Simulation summary

r²SCAN run on Ag2C2CdO6 (No. 148) finished: computed band gap = 1.76 eV
r2SCAN+rVV10 run on C13H14FNO2S2Si (No. 2) finished: computed band gap = 3.14 eV
r2SCAN+rVV10 run on Na5BiTe4 (Immm) finished: computed band gap = 1.24 eV
HSE run on Ca2Ir3Rh (No. 166) finished: computed band gap = 0.00 eV